{"formula": "Y2Au2Pb", "case": "(100) film, about 8 Å thick", "xc": "r2SCAN", "E_vac − E_F [eV]": 3.56}
{"formula": "rhombohedral STe7Zn8", "sg": "R3m, No. 160", "case": "neutral Te monovacancy (site 5 of 7), 48-atom cell, μ_i = μ_i(pure element)", "xc": "PET-OMAD-S (machine-learned potential)", "remark": "doubtful: the cells may differ in a second way, such as a distortion that only some of them made, so their differences needn't come from the stated change", "defect formation energy [eV]": 3.00}
{"formula": "hexagonal BiC2Hf4Sn", "sg": "P-6m2, No. 187", "case": "neutral Bi-on-Hf antisite defect (site 1 of 2), 32-atom host supercell", "xc": "r2SCAN", "density of states N(E) averaged over approximately E_F ± 0.4 eV [states/eV per atom]": 0.380}
{"formula": "ω-B2W", "case": "Ag incorporated on the W sublattice, 1 in every 16 substituted", "xc": "r2SCAN", "ΔE_sub [eV]": 3.75}
{"formula": "orthorhombic AlLa3O6", "sg": "Cmc2_1, No. 36", "case": "Se incorporated on the O sublattice (site 3 of 4), 1 in every 24 substituted", "xc": "evGW@r2SCAN", "calculated largest energy gap near the Fermi level [eV]": 6.820, "calculated occupied-unoccupied gap [eV]": 6.820}
{"formula": "tetragonal As2Ga4NP", "sg": "P-4m2, No. 115", "case": "neutral N-on-P antisite defect, 32-atom cell, μ_i = μ_i(pure element)", "xc": "r2SCAN+D4", "defect formation energy [eV]": 0.90}
{"formula": "monoclinic MnSe4Sn", "sg": "C2/m, No. 12", "case": "neutral Se monovacancy (next to 2 Mn and 1 Sn), 36-atom host supercell", "xc": "PBEsol+DMFT", "maximum dynamically screened moment of a d shell in the paramagnetic state [Bohr magnetons]": 3.734, "largest instantaneous d-shell magnetic moment [Bohr magnetons]": 3.874}
{"formula": "TiNbGe", "sg": "I4/mmm", "xc": "PBEsol", "density of states N(E) averaged over approximately E_F ± 0.2 eV [states/eV per atom]": 0.536, "shear modulus (VRH average) [GPa]": 41.27, "Hill Young's modulus E_H [GPa]": 113.7, "C11 [GPa]": 186.2, "C12 [GPa]": 180.8, "C13 [GPa]": 85.18}
{"formula": "hexagonal AgGaSc (11-20)", "sg": "P6_3/mmc, No. 194", "case": "film thickness 6.7 Å", "xc": "r2SCAN", "average nearest-neighbour interatomic distance [angstrom]": 2.724, "slab thickness between the outermost nuclei [angstrom]": 4.759, "smallest interatomic separation [angstrom]": 2.593}
{"formula": "monoclinic HgNaSe (010)", "sg": "C2/m, No. 12", "case": "film thickness 10.7 Å", "xc": "HSE06", "average nearest-neighbour interatomic distance [angstrom]": 2.604, "slab thickness between the outermost nuclei [angstrom]": 8.048, "smallest interatomic separation [angstrom]": 2.466}
{"formula": "LaW8C9", "sg": "R3m", "case": "close pair", "xc": "r2SCAN", "density of states N(E) averaged over approximately E_F ± 0.4 eV [states/eV per atom]": 0.286, "pair binding energy (negative = bound) [eV]": -3.444}
{"formula": "monoclinic AgCu4", "sg": "C2/m, No. 12", "xc": "MS1", "density of states N(E) averaged over approximately E_F ± 0.2 eV [states/eV per atom]": 0.293}